Calculated properties

C₂₂H₂₀N₆O₁₀Zn in P-1
functional: r²SCAN+SOC
r2SCAN-calculated gap including spin-orbit effects: 2.26 eV

HfZrN2I2 in Pmm2
functional: r²SCAN+SOC
r2SCAN-calculated gap including spin-orbit effects: 1.72 eV

C₆H₁₈I₆N₂Pb in P2₁/c
functional: r²SCAN+SOC
r2SCAN-calculated gap including spin-orbit effects: 1.74 eV

O₆TaTiY in P-31c
functional: r²SCAN+SOC
r2SCAN-calculated gap including spin-orbit effects: 3.86 eV

H₆LiMgRh in P-43m
functional: r²SCAN+SOC
r2SCAN-calculated gap including spin-orbit effects: 3.23 eV

CeNa₂P₂ in P-3m1
functional: r²SCAN+SOC
r2SCAN-calculated gap including spin-orbit effects: 0.82 eV

CdNa₃SbSe₄ in P2₁/c
functional: r²SCAN+SOC
r2SCAN-calculated gap including spin-orbit effects: 2.16 eV

CsRb₃S₂ in P-4m2
functional: r²SCAN+SOC
r2SCAN-calculated gap including spin-orbit effects: 2.28 eV

UAs2O6 in C2/m
functional: r²SCAN+SOC
r2SCAN-calculated gap including spin-orbit effects: 1.59 eV

LaO₈Sb₂Y in I-4
functional: r²SCAN+SOC
r2SCAN-calculated gap including spin-orbit effects: 3.31 eV

In₃Na₃O₈Pb in R-3m
functional: r²SCAN+SOC
r2SCAN-calculated gap including spin-orbit effects: 2.15 eV

As₂SiSr in I-42d
functional: r²SCAN+SOC
r2SCAN-calculated gap including spin-orbit effects: 1.10 eV

AlAuLa₂Se₅ in Cmc2₁
functional: r²SCAN+SOC
r2SCAN-calculated gap including spin-orbit effects: 1.39 eV

Ag₂AsS₂ in Pc
functional: r²SCAN+SOC
r2SCAN-calculated gap including spin-orbit effects: 0.82 eV

BaPaRbS₄ in I4mm
functional: r²SCAN+SOC
r2SCAN-calculated gap including spin-orbit effects: 1.50 eV

Br₃Cs₂O₂Rb₅ in I4/mmm
functional: r²SCAN+SOC
r2SCAN-calculated gap including spin-orbit effects: 1.19 eV

AlAs₂Cs₂Li in Ibam
functional: r²SCAN+SOC
r2SCAN-calculated gap including spin-orbit effects: 1.76 eV

FPSi in P3m1
functional: r²SCAN+SOC
r2SCAN-calculated gap including spin-orbit effects: 2.77 eV

AgCl₅Cs₆ in C2/m
functional: r²SCAN+SOC
r2SCAN-calculated gap including spin-orbit effects: 2.91 eV

AgBr₅Na₄ in Immm
functional: r²SCAN+SOC
r2SCAN-calculated gap including spin-orbit effects: 3.03 eV

Br₇In₄ in R-3m
functional: r²SCAN+SOC
r2SCAN-calculated gap including spin-orbit effects: 2.47 eV

BaO₂Se₂SrZn₂ in P3m1
functional: r²SCAN+SOC
r2SCAN-calculated gap including spin-orbit effects: 2.49 eV

C₁₁H₁₄Cl₂O in P2₁
functional: r²SCAN+SOC
r2SCAN-calculated gap including spin-orbit effects: 3.38 eV

Bi₂K₂S₃Se in P1
functional: r²SCAN+SOC
r2SCAN-calculated gap including spin-orbit effects: 1.25 eV

C₇H₈CdN₄O₅S in P2₁
functional: r²SCAN+SOC
r2SCAN-calculated gap including spin-orbit effects: 3.74 eV

C₇H₆N₂S₃ in P2₁/c
functional: r²SCAN+SOC
r2SCAN-calculated gap including spin-orbit effects: 1.63 eV

NaNbS2 in P63/mmc
functional: r²SCAN+SOC
r2SCAN-calculated gap including spin-orbit effects: 0.79 eV

Ga2TiO5 in C2/c
functional: r²SCAN+SOC
r2SCAN-calculated gap including spin-orbit effects: 2.82 eV

RbBr·H₂O in Pmma
functional: r²SCAN+SOC
r2SCAN-calculated gap including spin-orbit effects: 4.83 eV

Br₉Cs₃GeSn₂ in P-3m1
functional: r²SCAN+SOC
r2SCAN-calculated gap including spin-orbit effects: 0.21 eV

Hf₂N₂O in P1
functional: r²SCAN+SOC
r2SCAN-calculated gap including spin-orbit effects: 2.33 eV

CaHfO₆SnSr in F-43m
functional: r²SCAN+SOC
r2SCAN-calculated gap including spin-orbit effects: 4.66 eV